Relaxed structures from a DFT study of N on C's site next to O on C's site in SiC (P63mc)

They can include metastable forms and reference structures, such as a clean host or a free molecule. Learned potentials proposed many of the starting structures, and made any amorphous part.

A periodic cell (C78NOSi80, charge -1), relaxed in HSE06:
160
Lattice="-6.1558 10.6622 0 7.6948 -2.6655 -10.0772 -12.3116 -5.3311 0" pbc="T T T"
Si -6.17 -5.31 -10.053
Si -3.038 -5.266 -10.06
Si -4.62 -2.655 -10.073
Si 4.629 -2.67 -10.051
Si 4.615 2.658 -10.075
Si -4.531 -7.427 -9.722
O -10.128 1.905 -8.943
C -6.228 -5.272 -8.181
C -3.036 -5.279 -8.169
C -7.683 -2.69 -8.187
C -4.614 -2.658 -8.183
C 1.517 -2.663 -8.189
C 4.558 -2.65 -8.18
C -1.538 -2.641 -8.188
C -9.172 -0.137 -8.18
C -6.147 -0.004 -8.188
C -3.073 0.01 -8.188
C -0.006 0.008 -8.19
C 3.053 0.005 -8.189
C -7.649 2.669 -8.191
C -4.598 2.668 -8.192
C -1.529 2.676 -8.187
C 1.533 2.662 -8.188
C -6.145 5.333 -8.194
C -3.065 5.335 -8.192
C 0.045 5.384 -8.207
Si -4.688 -6.224 -7.718
Si -9.115 1.64 -7.653
Si -0.011 -3.55 -7.564
Si -7.658 -0.947 -7.552
Si -4.607 -0.884 -7.557
Si -1.536 -0.876 -7.555
Si 1.525 -0.887 -7.558
Si 4.592 -0.878 -7.557
Si -6.128 1.777 -7.56
Si -3.064 1.786 -7.555
Si 0.001 1.778 -7.554
Si 3.075 1.777 -7.558
Si -4.606 4.446 -7.564
Si 1.548 4.439 -7.555
Si -7.693 4.454 -7.56
Si -1.504 4.471 -7.57
Si -3.097 7.112 -7.558
Si -6.159 -3.547 -7.548
Si -3.068 -3.538 -7.549
Si -0.009 7.218 -7.5
C -7.705 -6.223 -5.662
C -9.235 -3.553 -5.66
C -6.154 -3.549 -5.656
C -3.084 -3.548 -5.66
C -10.784 -0.89 -5.662
C -7.687 -0.895 -5.658
C -4.612 -0.884 -5.658
C -1.538 -0.887 -5.656
C 1.534 -0.891 -5.659
C -9.258 1.773 -5.748
C -6.156 1.774 -5.666
C -3.076 1.777 -5.658
C 0.001 1.767 -5.65
C -10.779 4.434 -5.73
C -7.695 4.443 -5.67
C -4.617 4.441 -5.667
C -1.536 4.436 -5.667
C -6.165 7.106 -5.667
C -3.093 7.104 -5.664
C -12.357 1.76 -5.609
Si -6.148 -5.342 -5.068
Si -9.242 -0.001 -5.064
Si -10.796 2.669 -5.092
Si -7.71 2.664 -5.073
Si -9.253 5.321 -5.073
Si -7.693 -2.669 -5.033
Si -4.617 -2.664 -5.036
Si -1.548 -2.669 -5.042
Si -6.153 -0.001 -5.037
Si -3.073 0.003 -5.029
Si 0.001 -0.01 -5.013
Si 3.075 -0.001 -5.037
Si -4.618 2.665 -5.04
Si -1.536 2.66 -5.029
Si 1.537 2.668 -5.035
Si -6.16 5.329 -5.044
Si -3.076 5.328 -5.044
Si -0.013 5.328 -5.025
Si -4.623 7.991 -5.042
Si -1.56 7.992 -5.025
C -10.773 -2.66 -3.152
C -9.234 0.01 -3.17
C -10.774 2.665 -3.177
C -7.705 2.662 -3.174
C -4.618 2.662 -3.153
C -12.31 5.328 -3.166
C -9.241 5.324 -3.17
C -6.158 5.327 -3.155
C -3.075 5.322 -3.155
C -7.705 7.986 -3.161
C -4.614 7.984 -3.157
C -9.236 -5.329 -3.149
C -7.694 -2.664 -3.146
C -4.616 -2.665 -3.147
C -12.314 -0.007 -3.138
C -6.152 0.001 -3.149
C -3.068 0.001 -3.137
C 0.01 -0.032 -3.105
C -1.533 2.65 -3.133
C -13.865 2.669 -3.137
Si -10.768 -4.433 -2.504
Si -7.691 -4.445 -2.524
Si -12.31 -1.778 -2.504
Si -9.231 -1.766 -2.524
Si -6.152 -1.776 -2.517
Si -3.074 -1.778 -2.519
Si -13.854 0.888 -2.516
Si -10.775 0.894 -2.529
Si -7.696 0.892 -2.529
Si -4.611 0.887 -2.513
Si -1.518 0.867 -2.476
Si -6.162 3.55 -2.53
Si -3.077 3.547 -2.518
Si -15.402 3.558 -2.515
Si -12.314 3.553 -2.532
Si -9.244 3.551 -2.535
Si -10.772 6.214 -2.528
Si -7.704 6.208 -2.524
Si -4.615 6.207 -2.515
Si -6.158 8.824 -2.511
N -6.176 8.547 -0.79
C -10.707 -4.346 -0.646
C -12.31 -1.764 -0.61
C -6.137 -1.773 -0.624
C -9.202 -1.73 -0.632
C -13.858 0.893 -0.621
C -10.774 0.896 -0.629
C -7.686 0.903 -0.632
C -4.607 0.885 -0.621
C -1.528 0.885 -0.575
C -9.244 3.547 -0.634
C -6.16 3.549 -0.634
C -15.436 3.565 -0.621
C -12.325 3.556 -0.63
C -3.087 3.555 -0.632
C -13.839 6.224 -0.63
C -10.767 6.218 -0.63
C -7.713 6.19 -0.624
C -4.607 6.201 -0.625
C -9.198 8.884 -0.626
Si -7.683 -2.657 -0.005
Si -9.223 0.027 0
Si -6.152 0.005 0
Si -13.875 2.671 -0.002
Si -10.781 2.668 -0.004
Si -7.698 2.672 -0.005
Si -4.621 2.664 -0.001
Si -12.308 5.335 -0.006
Si -9.238 5.318 0
Si -6.156 5.323 -0.005
Si -15.394 5.35 -0.006
Si -10.751 7.997 -0.003
Si -7.66 7.974 -0.029
Si -4.667 7.991 -0.004

A periodic cell (C78NOSi80, charge +1), relaxed in HSE06:
160
Lattice="-6.1558 10.6622 0 7.6948 -2.6655 -10.0772 -12.3116 -5.3311 0" pbc="T T T"
Si -3.08 -5.314 -10.076
Si 0.007 -5.339 -10.074
Si -4.615 -2.624 -10.056
Si -6.175 -0.009 -10.059
Si -4.612 2.65 -10.067
Si -1.493 2.688 -10.062
Si -3.071 5.324 -10.075
O -2.553 0.141 -8.461
N -1.386 2.726 -8.259
C -6.142 -5.298 -8.186
C -3.084 -5.287 -8.185
C -7.705 -2.663 -8.185
C 1.554 -2.674 -8.189
C 4.62 -2.663 -8.188
C -1.528 -2.643 -8.199
C -4.602 -2.545 -8.159
C -9.283 0.013 -8.193
C -6.308 0.005 -8.185
C 0.073 0.025 -8.209
C 3.105 0.001 -8.194
C -4.646 2.601 -8.195
C -10.787 2.684 -8.189
C -7.741 2.695 -8.192
C 1.555 2.673 -8.201
C -6.146 5.315 -8.186
C -3.067 5.286 -8.191
C -0.01 5.334 -8.194
Si -4.617 -6.199 -7.556
Si 0.019 -3.565 -7.559
Si -7.779 -0.895 -7.551
Si -1.393 -0.898 -7.593
Si 1.59 -0.89 -7.56
Si 4.636 -0.88 -7.554
Si -9.265 1.787 -7.557
Si -6.248 1.772 -7.564
Si 0.017 1.81 -7.592
Si 3.083 1.772 -7.558
Si -4.603 4.397 -7.554
Si -1.522 4.403 -7.588
Si 1.521 4.45 -7.563
Si -7.71 4.465 -7.557
Si -3.063 7.089 -7.557
Si -0.005 7.112 -7.558
Si -6.15 -3.514 -7.544
Si -3.09 -3.501 -7.546
Si -4.812 -0.766 -7.391
Si -3.555 1.286 -7.444
C -7.698 -6.226 -5.657
C -9.245 -3.56 -5.663
C -3.092 -3.544 -5.657
C -10.785 -0.891 -5.668
C -7.729 -0.896 -5.653
C -1.568 -0.879 -5.719
C 1.536 -0.892 -5.669
C -3.098 1.705 -5.68
C -12.318 1.771 -5.661
C -9.246 1.776 -5.661
C -6.178 1.759 -5.667
C -0.014 1.781 -5.704
C -10.777 4.444 -5.659
C -7.701 4.444 -5.664
C -4.618 4.419 -5.667
C -1.547 4.408 -5.697
C -6.157 7.104 -5.669
C -3.077 7.095 -5.663
C -6.172 -3.565 -5.648
C -4.689 -0.933 -5.539
Si -1.546 -2.67 -5.055
Si -0.007 0.008 -5.063
Si -1.557 2.638 -5.074
Si -3.078 5.313 -5.053
Si -6.162 -5.34 -5.027
Si -7.71 -2.671 -5.03
Si -4.646 -2.699 -4.99
Si -9.254 0 -5.034
Si -6.208 -0.009 -4.991
Si -3.114 -0.046 -4.996
Si 3.075 -0.002 -5.036
Si -4.635 2.644 -5.045
Si -10.78 2.666 -5.038
Si -7.706 2.665 -5.045
Si 1.529 2.667 -5.048
Si -9.238 5.337 -5.045
Si -6.156 5.323 -5.047
Si -0.011 5.319 -5.049
Si -4.615 7.992 -5.043
Si -1.541 7.992 -5.035
C -10.78 -2.663 -3.157
C -12.316 0.002 -3.154
C -0.005 0.004 -3.172
C -7.684 2.664 -3.159
C -4.609 2.652 -3.161
C -1.544 2.657 -3.174
C -9.226 5.343 -3.159
C -6.147 5.331 -3.16
C -3.072 5.325 -3.162
C -7.691 8.006 -3.165
C -4.613 7.998 -3.156
C -9.235 -5.33 -3.148
C -7.698 -2.671 -3.142
C -4.619 -2.689 -3.11
C -9.238 0 -3.143
C -6.172 -0.001 -3.118
C -3.075 -0.017 -3.128
C -13.847 2.666 -3.139
C -10.761 2.671 -3.139
C -12.308 5.321 -3.126
Si -10.777 -4.438 -2.527
Si -7.695 -4.447 -2.512
Si -12.317 -1.773 -2.523
Si -9.237 -1.781 -2.52
Si -6.16 -1.786 -2.504
Si -3.077 -1.791 -2.504
Si -13.852 0.887 -2.519
Si -10.772 0.887 -2.527
Si -7.7 0.892 -2.511
Si -4.619 0.881 -2.512
Si -1.538 0.889 -2.52
Si -12.305 3.544 -2.506
Si -3.073 3.55 -2.53
Si -15.39 3.558 -2.518
Si -9.204 3.575 -2.55
Si -6.141 3.554 -2.534
Si -10.764 6.204 -2.492
Si -7.682 6.227 -2.533
Si -4.608 6.221 -2.529
Si -6.152 8.891 -2.531
C -9.167 3.592 -0.66
C -10.776 -4.426 -0.63
C -9.226 -1.778 -0.623
C -6.151 -1.784 -0.613
C -12.306 -1.745 -0.618
C -13.85 0.896 -0.623
C -10.748 0.903 -0.613
C -7.683 0.893 -0.62
C -4.609 0.888 -0.622
C -1.534 0.903 -0.625
C -12.277 3.526 -0.57
C -15.387 3.565 -0.625
C -6.124 3.562 -0.64
C -3.066 3.56 -0.633
C -13.842 6.21 -0.617
C -10.752 6.199 -0.585
C -7.673 6.235 -0.639
C -4.603 6.23 -0.634
C -9.229 8.883 -0.616
C -6.152 8.901 -0.635
Si -10.67 2.684 -0.123
Si -12.311 -5.318 -0.002
Si -13.841 -2.648 0.001
Si -15.387 0.003 0
Si -9.212 -0.006 -0.011
Si -6.142 -0.005 -0.001
Si -3.069 0.004 0
Si -7.644 2.672 -0.025
Si -4.595 2.667 -0.006
Si -15.399 5.341 -0.003
Si -6.134 5.341 -0.014
Si -7.683 8.008 -0.005
Si -4.62 8.007 -0.005

A periodic cell (C78NOSi80, charge +2, net moment 1 μB), relaxed in HSE06:
160
Lattice="-6.1558 10.6622 0 7.6948 -2.6655 -10.0772 -12.3116 -5.3311 0" pbc="T T T"
Si -6.155 -5.325 -10.074
Si -3.091 -5.325 -10.068
Si -0.016 -5.323 -10.067
Si -4.618 -2.663 -10.072
Si -1.542 -2.662 -10.074
Si 7.685 -2.66 -10.072
Si 4.63 -2.644 -10.073
Si -9.234 -0.002 -10.072
Si -6.179 -0.026 -10.06
Si -3.087 0.01 -10.068
Si 3.079 -0.007 -10.075
Si -7.769 2.645 -10.062
Si 1.576 2.663 -10.075
Si 4.621 2.655 -10.073
Si 0.029 5.345 -10.075
Si -4.817 2.592 -9.998
C -6.157 -5.331 -8.181
C -3.082 -5.331 -8.182
C -7.698 -2.673 -8.182
C -4.619 -2.666 -8.183
C -1.541 -2.668 -8.191
C 1.538 -2.678 -8.196
C 4.618 -2.665 -8.185
C -9.234 -0.002 -8.184
C -6.167 -0.01 -8.177
C -3.084 0.002 -8.19
C -0.003 -0.001 -8.195
C 3.078 -0.007 -8.184
C -10.776 2.669 -8.184
C -7.7 2.666 -8.194
C -4.667 2.654 -8.159
C -1.561 2.683 -8.232
C 1.541 2.664 -8.19
C -6.16 5.311 -8.204
C -3.072 5.299 -8.226
C 0.006 5.334 -8.191
Si -6.158 -3.556 -7.55
Si -3.08 -3.552 -7.556
Si -0.004 -3.556 -7.564
Si -4.622 -0.892 -7.553
Si -1.54 -0.889 -7.56
Si 1.54 -0.892 -7.559
Si -9.247 1.772 -7.552
Si -3.089 1.774 -7.571
Si 0.001 1.776 -7.571
Si 3.077 1.77 -7.552
Si -7.707 4.44 -7.551
Si -4.621 4.438 -7.559
Si -1.526 4.447 -7.56
Si 1.541 4.441 -7.554
Si -3.074 7.106 -7.569
Si 0.001 7.11 -7.553
Si -4.624 -6.217 -7.548
Si -7.703 -0.902 -7.546
Si 4.62 -0.886 -7.546
Si -6.189 1.753 -7.528
C -9.237 -3.558 -5.655
C -3.074 -3.553 -5.661
C -10.774 -0.889 -5.663
C -4.617 -0.885 -5.659
C -1.538 -0.888 -5.668
C 1.542 -0.891 -5.661
C -12.311 1.777 -5.66
C -9.236 1.778 -5.659
C -3.081 1.783 -5.68
C -0.007 1.78 -5.677
C -7.691 4.439 -5.662
C -4.614 4.442 -5.673
C -1.538 4.443 -5.673
C -6.154 7.103 -5.672
C -3.075 7.101 -5.675
C -7.686 -6.215 -5.639
C -6.154 -3.552 -5.646
C -7.699 -0.897 -5.649
C -6.169 1.769 -5.646
C -10.773 4.447 -5.644
Si -9.233 -5.331 -5.035
Si -6.148 -5.321 -5.021
Si -7.701 -2.673 -5.035
Si -4.61 -2.659 -5.05
Si -1.533 -2.663 -5.047
Si -9.238 -0.002 -5.037
Si -6.16 -0.007 -5.032
Si -3.075 0.006 -5.048
Si 0 0.002 -5.047
Si -10.776 2.664 -5.036
Si -7.7 2.663 -5.031
Si -4.62 2.664 -5.043
Si -1.541 2.669 -5.045
Si 1.533 2.667 -5.044
Si -9.225 5.333 -5.05
Si -6.149 5.329 -5.044
Si -3.075 5.328 -5.042
Si 0.001 5.331 -5.04
Si -4.614 7.992 -5.047
Si -1.537 7.992 -5.039
C -10.776 -2.664 -3.152
C -12.311 0.002 -3.15
C -3.071 0.01 -3.158
C 0.004 0.004 -3.156
C -4.615 2.663 -3.154
C -1.538 2.669 -3.156
C -6.142 5.329 -3.157
C -3.072 5.33 -3.155
C -7.683 8.001 -3.154
C -4.611 7.996 -3.155
C -9.227 -5.329 -3.127
C -7.698 -2.675 -3.123
C -4.601 -2.653 -3.145
C -9.235 0 -3.147
C -6.155 -0.007 -3.142
C -13.848 2.668 -3.148
C -10.775 2.67 -3.143
C -7.695 2.665 -3.143
C -9.211 5.333 -3.148
C -12.286 5.358 -3.057
Si -10.704 6.254 -2.582
Si -10.782 -4.435 -2.522
Si -7.709 -4.439 -2.526
Si -12.315 -1.773 -2.521
Si -9.246 -1.773 -2.522
Si -6.153 -1.78 -2.532
Si -3.052 -1.755 -2.529
Si -13.849 0.885 -2.519
Si -10.775 0.888 -2.518
Si -7.696 0.886 -2.521
Si -4.613 0.889 -2.523
Si -1.533 0.898 -2.524
Si -15.389 3.546 -2.521
Si -12.313 3.544 -2.509
Si -9.232 3.55 -2.529
Si -6.149 3.553 -2.521
Si -3.076 3.553 -2.521
Si -7.66 6.228 -2.53
Si -4.604 6.219 -2.523
Si -6.144 8.892 -2.525
O -10.373 6.42 -0.795
C -10.782 -4.432 -0.625
C -6.146 -1.851 -0.638
C -12.311 -1.77 -0.623
C -9.231 -1.791 -0.624
C -13.854 0.88 -0.622
C -10.774 0.9 -0.623
C -7.695 0.881 -0.626
C -4.618 0.875 -0.626
C -1.534 0.9 -0.627
C -12.348 3.547 -0.617
C -3.08 3.547 -0.624
C -15.385 3.564 -0.623
C -9.253 3.589 -0.634
C -6.152 3.553 -0.625
N -13.95 6.213 -0.614
C -7.64 6.232 -0.632
C -4.597 6.224 -0.627
C -9.205 8.909 -0.629
C -6.142 8.896 -0.627
Si -6.153 -0.008 0
Si -7.688 2.668 -0.001
Si -9.117 5.334 -0.013
Si -10.716 8.055 -0.008

A periodic cell (C78NOSi80, charge +3), relaxed in HSE06:
160
Lattice="-6.1558 10.6622 0 7.6948 -2.6655 -10.0772 -12.3116 -5.3311 0" pbc="T T T"
Si -3.089 -5.326 -10.07
Si -0.016 -5.299 -10.063
Si -7.688 -2.666 -10.076
Si -4.619 -2.668 -10.075
Si -1.541 -2.664 -10.073
Si 1.54 -2.652 -10.071
Si 4.621 -2.659 -10.073
Si -9.231 0.003 -10.073
Si -6.159 -0.004 -10.07
Si -3.079 -0.01 -10.065
Si 0.029 -0.02 -10.069
Si 3.089 -0.002 -10.075
Si 6.156 -0.001 -10.076
Si -7.731 2.65 -10.067
Si -4.672 2.644 -10.07
Si -10.769 2.665 -10.074
Si 1.575 2.656 -10.07
Si 0.014 5.34 -10.064
Si -1.334 2.548 -9.998
Si -3.088 5.43 -10.048
C -6.154 -5.332 -8.186
C -3.079 -5.329 -8.184
C -7.69 -2.664 -8.188
C -4.616 -2.666 -8.186
C -1.539 -2.667 -8.189
C 1.541 -2.671 -8.191
C 4.622 -2.669 -8.19
C -9.226 0.003 -8.19
C -6.149 0.003 -8.189
C -3.078 0 -8.19
C 0.005 -0.004 -8.188
C 3.082 -0.002 -8.187
C -10.766 2.669 -8.188
C -7.678 2.678 -8.203
C -4.608 2.691 -8.231
C -1.544 2.671 -8.194
C 1.546 2.666 -8.188
C -6.158 5.319 -8.201
C -3.076 5.311 -8.208
C 0.007 5.332 -8.189
Si -4.619 -6.217 -7.555
Si -6.155 -3.555 -7.559
Si -3.08 -3.552 -7.556
Si -0.001 -3.548 -7.558
Si -7.692 -0.891 -7.555
Si -4.617 -0.895 -7.554
Si -1.535 -0.892 -7.553
Si 1.549 -0.89 -7.551
Si 4.621 -0.887 -7.556
Si -9.233 1.776 -7.559
Si -6.158 1.772 -7.561
Si -3.079 1.764 -7.561
Si 3.088 1.774 -7.555
Si -7.706 4.45 -7.55
Si 1.549 4.445 -7.553
Si -4.621 4.453 -7.55
Si -1.521 4.454 -7.552
Si -3.072 7.118 -7.557
Si 0.008 7.112 -7.554
Si 0.029 1.763 -7.543
C -7.693 -6.22 -5.654
C -9.232 -3.554 -5.659
C -6.156 -3.553 -5.656
C -3.077 -3.552 -5.657
C -10.769 -0.887 -5.664
C -7.691 -0.889 -5.658
C -4.615 -0.888 -5.658
C -1.536 -0.888 -5.663
C 1.545 -0.889 -5.657
C -12.307 1.777 -5.663
C -9.226 1.781 -5.667
C -6.149 1.783 -5.673
C -3.08 1.781 -5.677
C -0.001 1.778 -5.663
C -10.775 4.445 -5.651
C -7.697 4.447 -5.655
C -4.616 4.443 -5.67
C -1.538 4.442 -5.671
C -6.153 7.106 -5.667
C -3.074 7.103 -5.669
Si -6.16 -5.328 -5.055
Si -4.616 -2.664 -5.054
Si -9.231 -5.328 -5.041
Si -10.771 -2.661 -5.041
Si -7.697 -2.665 -5.045
Si -1.534 -2.664 -5.044
Si -12.308 0 -5.041
Si -9.232 0.001 -5.043
Si -6.154 0.002 -5.045
Si -3.074 0.001 -5.043
Si 0.003 -0.001 -5.039
Si -10.769 2.662 -5.044
Si -7.692 2.667 -5.043
Si -4.614 2.668 -5.04
Si -1.539 2.667 -5.041
Si -9.238 5.337 -5.047
Si -6.154 5.334 -5.039
Si -3.074 5.33 -5.04
Si -4.613 7.995 -5.042
Si -1.535 7.992 -5.044
C -10.775 -2.664 -3.152
C -12.312 -0.001 -3.153
C -9.234 0.001 -3.151
C -6.155 0.003 -3.152
C -3.076 -0.001 -3.153
C 0.004 0.001 -3.15
C -13.848 2.665 -3.152
C -7.693 2.668 -3.151
C -4.615 2.665 -3.154
C -1.54 2.664 -3.155
C -6.155 5.331 -3.15
C -3.077 5.33 -3.153
C -4.612 7.998 -3.152
C -9.227 -5.326 -3.129
C -7.698 -2.668 -3.13
C -4.619 -2.664 -3.131
C -10.77 2.666 -3.148
C -12.32 5.338 -3.11
C -9.246 5.339 -3.115
C -7.69 7.997 -3.149
Si -7.709 -4.432 -2.552
Si -10.785 6.231 -2.628
Si -10.779 -4.435 -2.525
Si -12.316 -1.777 -2.523
Si -9.248 -1.771 -2.526
Si -6.164 -1.764 -2.533
Si -3.063 -1.771 -2.532
Si -13.849 0.884 -2.524
Si -10.776 0.883 -2.524
Si -7.697 0.889 -2.526
Si -4.613 0.891 -2.524
Si -1.535 0.89 -2.524
Si -15.387 3.548 -2.526
Si -12.311 3.536 -2.534
Si -9.231 3.543 -2.531
Si -6.149 3.553 -2.523
Si -3.075 3.554 -2.521
Si -7.682 6.226 -2.531
Si -4.611 6.221 -2.525
Si -6.147 8.889 -2.522
O -10.925 6.268 -0.658
C -10.753 -4.434 -0.628
C -12.312 -1.778 -0.626
C -9.233 -1.792 -0.628
C -6.166 -1.806 -0.632
C -13.844 0.898 -0.627
C -10.774 0.892 -0.626
C -7.696 0.881 -0.629
C -4.615 0.879 -0.627
C -1.533 0.881 -0.627
C -15.372 3.571 -0.628
C -12.302 3.593 -0.636
C -9.24 3.552 -0.629
C -6.15 3.552 -0.625
C -3.074 3.555 -0.626
N -13.83 6.227 -0.628
C -7.698 6.227 -0.63
C -4.609 6.228 -0.628
C -9.241 8.853 -0.633
C -6.152 8.886 -0.625

A periodic cell (C78NOSi80, charge +2, net moment 1 μB), relaxed in HSE06:
160
Lattice="-6.1558 10.6622 0 7.6948 -2.6655 -10.0772 -12.3116 -5.3311 0" pbc="T T T"
Si -4.629 -2.671 -10.073
Si -6.164 -0.01 -10.074
O -2.735 0.248 -8.32
C -6.167 -5.353 -8.191
C -3.078 -5.333 -8.187
C -7.711 -2.673 -8.189
C -4.647 -2.716 -8.19
C 1.535 -2.667 -8.193
C 4.612 -2.676 -8.192
C -1.564 -2.634 -8.195
C -9.252 -0.001 -8.192
C -6.201 -0.004 -8.19
C 0.013 0.023 -8.204
C 3.08 -0.003 -8.193
C -4.579 2.636 -8.2
C -10.772 2.659 -8.191
C -7.684 2.662 -8.188
N -1.524 2.682 -8.199
C 1.524 2.673 -8.2
C -6.158 5.329 -8.19
C -3.074 5.31 -8.195
C -0.007 5.318 -8.197
Si -4.622 -6.226 -7.556
Si -3.094 -3.56 -7.552
Si -0.001 -3.55 -7.555
Si -1.458 -0.894 -7.555
Si 1.561 -0.892 -7.557
Si 4.614 -0.902 -7.556
Si -9.233 1.774 -7.556
Si -6.157 1.761 -7.552
Si -3.043 1.835 -7.567
Si 0.038 1.777 -7.555
Si 3.073 1.768 -7.556
Si -7.698 4.438 -7.556
Si -4.618 4.443 -7.555
Si 1.537 4.449 -7.555
Si -1.533 4.482 -7.552
Si -3.077 7.106 -7.556
Si -0.002 7.11 -7.556
Si -6.187 -3.589 -7.55
Si -4.844 -1.03 -7.464
Si -7.731 -0.899 -7.55
C -7.701 -6.227 -5.66
C -9.241 -3.558 -5.664
C -6.168 -3.568 -5.656
C -3.088 -3.555 -5.663
C -10.777 -0.889 -5.663
C -7.709 -0.893 -5.657
C -1.556 -0.879 -5.697
C 1.533 -0.889 -5.668
C -12.314 1.772 -5.661
C -9.234 1.774 -5.661
C -6.154 1.767 -5.665
C -3.06 1.761 -5.716
C -0.007 1.784 -5.685
C -10.777 4.438 -5.66
C -7.696 4.44 -5.664
C -4.619 4.437 -5.669
C -1.541 4.428 -5.678
C -6.161 7.109 -5.667
C -3.08 7.103 -5.664
C -4.647 -0.908 -5.626
Si -4.622 2.662 -5.054
Si -6.162 -5.343 -5.032
Si -10.768 -2.661 -5.039
Si -7.702 -2.671 -5.034
Si -4.633 -2.692 -5.017
Si -1.548 -2.674 -5.049
Si -12.307 0 -5.036
Si -9.241 0.001 -5.032
Si -6.182 -0.004 -5.017
Si -3.093 -0.014 -5.049
Si 0 0.002 -5.046
Si 3.076 -0.003 -5.036
Si -10.772 2.663 -5.04
Si -7.696 2.664 -5.043
Si -1.532 2.662 -5.035
Si -9.237 5.327 -5.045
Si -6.161 5.33 -5.042
Si -3.084 5.329 -5.04
Si -4.619 7.995 -5.04
Si -1.54 7.993 -5.035
C -10.776 -2.668 -3.153
C -3.08 0 -3.167
C -0.004 0.001 -3.163
C -7.689 2.664 -3.152
C -4.607 2.659 -3.168
C -1.54 2.662 -3.16
C -9.231 5.335 -3.153
C -6.153 5.332 -3.153
C -3.075 5.328 -3.155
C -7.695 8.002 -3.16
C -4.615 7.997 -3.154
C -9.235 -5.333 -3.149
C -7.699 -2.668 -3.146
C -4.62 -2.674 -3.136
C -12.312 0 -3.144
C -9.24 0.001 -3.139
C -6.163 -0.001 -3.139
C -13.848 2.663 -3.142
C -10.767 2.668 -3.14
C -12.311 5.325 -3.135
Si -10.773 -4.444 -2.521
Si -7.698 -4.444 -2.518
Si -12.311 -1.78 -2.519
Si -9.237 -1.78 -2.518
Si -6.162 -1.78 -2.516
Si -3.079 -1.777 -2.526
Si -13.853 0.887 -2.517
Si -10.774 0.892 -2.516
Si -7.697 0.889 -2.517
Si -4.618 0.886 -2.524
Si -1.54 0.885 -2.525
Si -12.31 3.55 -2.518
Si -15.39 3.554 -2.519
Si -9.219 3.562 -2.542
Si -6.146 3.553 -2.534
Si -3.076 3.553 -2.524
Si -10.77 6.214 -2.519
Si -7.691 6.224 -2.532
Si -4.613 6.221 -2.525
Si -6.153 8.887 -2.527
C -10.771 -4.443 -0.626
C -12.31 -1.776 -0.626
C -9.236 -1.775 -0.621
C -6.157 -1.779 -0.622
C -13.852 0.886 -0.621
C -10.771 0.909 -0.586
C -7.694 0.892 -0.622
C -4.614 0.887 -0.63
C -1.538 0.887 -0.632
C -12.297 3.549 -0.592
C -15.385 3.553 -0.624
C -9.207 3.575 -0.627
C -6.142 3.556 -0.636
C -3.074 3.552 -0.631
C -13.848 6.218 -0.621
C -10.763 6.216 -0.607
C -7.69 6.226 -0.618
C -4.613 6.221 -0.63
C -9.232 8.887 -0.631
C -6.153 8.887 -0.632
Si -10.738 2.693 -0.088
Si -10.775 -2.668 0
Si -7.697 -2.665 -0.003
Si -9.228 -0.002 -0.006
Si -6.151 -0.001 -0.006
Si -3.075 0.002 -0.005
Si 0.001 0.001 -0.004
Si -7.666 2.666 -0.022
Si -4.606 2.662 -0.007
Si -1.539 2.661 -0.003
Si -15.39 5.328 0
Si -12.315 5.336 -0.011
Si -6.143 5.331 -0.015
Si -3.081 5.326 -0.002
Si -9.218 5.35 -0.046
Si -10.77 8.007 -0.01
Si -7.691 8.011 -0.012
Si -4.617 7.997 -0.005
